Simulation summary

compound & symmetry & method & mean imaginary relative permittivity ε″ due to interband transitions in the 800–2500 nm range & mean absorption cross section per unit volume of a small sphere in water at wavelengths from 700 to 1350 nm [μm² per μm³] & mean absorption cross section per unit volume of a small sphere in water at wavelengths from 400 to 700 nm [μm² per μm³] \\
\hline
GeTa & P2$_1$3 & r²SCAN & 28.9 & 5.5 & 12.5 \\